First-principles data

a single Sn adatom on Si(111), with one H on each top Si atom, unreacted with the surface by HSE06+D3(BJ)//r²SCAN+rVV10 (remark: the same calculation in r2SCAN+rVV10 missed its lab check) → E_bind vs. free atom (> 0 if bound) 0.92 eV